Within PBEsol, FPoRb3 [#221] is found to have a harmonic average of the effective mass of holes over crystal directions of 0.482 m0, a Voigt–Reuss–Hill shear modulus of 12.26 GPa, a Hill-averaged Young's modulus of 30.27 GPa, an elastic modulus C11 of 37.50 GPa and an elastic modulus C12 of 9.70 GPa.